Calculated properties

| Crystal | Space group | System | Method | Surface energy [J/m2] |
|---|---|---|---|---|
| (10-1)-oriented monoclinic C16H16I2O14Zn2 surface | C2 | terminated by O (out of HO) over O (out of HO), 2 H, C (out of COI), OI (out of COI), H (out of HO), H (out of HO) and CH | r²SCAN+rVV10 | 0.30 |